Simulation summary

HSEsol predicts that a (0 1 0) slab of Mn3ReO6 (P2_1/c) (5.2 Å film) (remark: not the ground state; doubtful: this k-mesh is coarse for a metal) has a VBM depth below vacuum of 5.6 eV.
rVV10 gives a film, in (001) orientation, of RbNaMgO2 (about 9 Å thick (on the ordered crystal's own axes)) a VBM depth below vacuum of 3.7 eV.
DFT (PBEsol) predicts that the (010) surface of CdHgZn2Te4 (Cm) (6.6 Å film) has a VBM depth below vacuum of 5.3 eV.
DFT (PBEsol) predicts that a (0 1 0) slab of GaTaO4 (Pbcn) (5.8 Å film) has a VBM depth below vacuum of 7.5 eV.
DFT (PBEsol) gives a film, in (110) orientation, of SrCaSn (about 11 Å thick, with Pb for the outermost Ca) a VBM depth below vacuum of 3.6 eV.
rMS-RPBEl gives a (1 0 0) slab of Cd2ZnSeTe2 (Cmc2_1) (19.8 Å film) a VBM depth below vacuum of 5.3 eV.
HSE06+D3 gives a sheet of HfSnS4 (Pmc21) (2 layers) a VBM depth below vacuum of 7.3 eV.
DFT-LDA gives the (100) surface of Mg2ZnS2Se (Cmc21) (11.9 Å film) a VBM depth below vacuum of 6.1 eV.
HSE06 hybrid DFT gives a (0 1 0) slab of ordered Hg0.5Zn0.5S (Cm) (9.8 Å film) a VBM depth below vacuum of 6.4 eV.
HSEsol gives the (001) surface of FeAl3 (P42/mnm) (12.6 Å film) a VBM depth below vacuum of 4.1 eV.
HSE03 gives a (0 1 0) slab of Ca2SiS4 (Fddd) (11.9 Å film) a VBM depth below vacuum of 6.5 eV.
DFT (PBEsol) gives the (001) surface of ZnMoO4 (P2/c) (4.9 Å film) a VBM depth below vacuum of 7.8 eV.
rev-vdW-DF2 gives the (11-20) surface of WTiSi2C4 (P3m1) (6.3 Å film) a VBM depth below vacuum of 4.6 eV.
DFT (PBEsol) gives the (010) surface of AgInSe2 (Pna21) (4.3 Å film) a VBM depth below vacuum of 5.5 eV.
r2SCAN meta-GGA predicts that a (10-10) slab of Li3LaAs2 (P-3m1) (11.2 Å film) has a VBM depth below vacuum of 4.1 eV.
r2SCAN meta-GGA gives a (0 1 0) slab of TlHClBr (Cm) (7.5 Å film) a VBM depth below vacuum of 6.3 eV.
vdW-DF3-opt2 gives a (1 0 0) slab of wurtzite-derived Mg2SbN3 (5.1 Å film) a VBM depth below vacuum of 4.9 eV.
DFT-LDA gives a (0 1 0) slab of BaNb2O6 (C2/m) (7.8 Å film) a VBM depth below vacuum of 6.4 eV.
HISS gives the (100) surface of monoclinic Lu2O3 (C2/m) (11.2 Å film) a VBM depth below vacuum of 6.8 eV.
r2SCAN+D3(BJ) gives a two-dimensional (2D) nanosheet of MoSSe (Pnnm) (1 layer) a VBM depth below vacuum of 5.8 eV.
DFT (PBEsol) gives a (11-20) slab of CaHfO3 (R-3) (11.0 Å film) a VBM depth below vacuum of 6.2 eV.
HSE06 hybrid DFT predicts that a (0 1 0) slab of Cs2TlSb (P2_1/m) (4.7 Å film) has a VBM depth below vacuum of 3.1 eV.
HSE06 hybrid DFT predicts that a (1 0 0) slab of NaLi2CrO4 (I-42m) (10.0 Å film) has a VBM depth below vacuum of 6.4 eV.
r2SCAN+D3(BJ) gives a two-dimensional (2D) nanosheet of Hf2Zr3S7Se3 (Cm) (2 layers) a VBM depth below vacuum of 6.3 eV.
DFT-LDA gives a (11-20) slab of YAgS2 (P3m1) (10.0 Å film) a VBM depth below vacuum of 5.3 eV.
HISS gives a (0 1 0) slab of Cu2CdSiS3Se (Cm) (7.7 Å film) a VBM depth below vacuum of 6.9 eV.
r2SCAN meta-GGA gives the (110) surface of NH4At (P-43m) (9.2 Å film) a VBM depth below vacuum of 5.1 eV.
HSE06 hybrid DFT predicts that a (0 1 0) slab of Cu2HgIn2S5 (Cm) (3.9 Å film) has a VBM depth below vacuum of 5.6 eV.
r2SCAN+rVV10 gives a (10-10) slab of VMoF6 (R-3) (7.4 Å film) a VBM depth below vacuum of 6.5 eV.
r2SCAN meta-GGA gives a (0 1 0) slab of FeSbSe (P2_1/c) (6.0 Å film) a VBM depth below vacuum of 4.9 eV.
r2SCAN+D3(BJ)-ATM predicts that a (1 0 0) slab of KAg2VO4 (I-42m) (8.7 Å film) has a VBM depth below vacuum of 5.4 eV.
HSE06 hybrid DFT gives a (11-20) slab of ordered Cd0.25Hg0.75Te (R3m) (11.5 Å film) a VBM depth below vacuum of 5.4 eV.